With HSE06, we obtain for LaYO3 in Imma (-2% biaxial strain in the (100) plane) a volume of 15.0 Å³ per atom.